Simulation summary

Formula, Symmetry, System, Method, Remark, Result
AgZn₂BO₄, I4̄2m, -, MACE-MPA-0 (machine-learned potential), -, bulk modulus B_0 145 GPa
SrMg₂As₂(112̄0) surface, P3̄m1, film 17.6 angstroms in thickness, TASK, -, IP 4.3 eV
SrTa₂O₆, -, "thin film exposing the (010) face, thickness t ≈ 8 Å (ordered-cell indices)", optPBE-vdW, -, IP 6.6 eV
YAgAl, P6̄2m, -, hybrid DFT (HSE06), doubtful: it includes the strain energy of another functional's geometry, formation enthalpy -0.5 eV per atom
RhPCl₂, P3m1, "2D form, 2 ML", r2SCAN+rVV10, -, theoretical energy band gap 1.4 eV
TiTaGe, I4/mmm, -, hybrid DFT (HSE06), -, D(E) averaged from about 0.2 eV below to about 0.2 eV above E_F 0.389 states/eV per atom
FeBi₂SnO₆, P2₁/c, -, HSE12s, -, theoretical energy band gap 3.5 eV
Ga₆N₂As₃Sb, Pmm2, -, DFT-PBEsol, -, formation enthalpy -0.2 eV per atom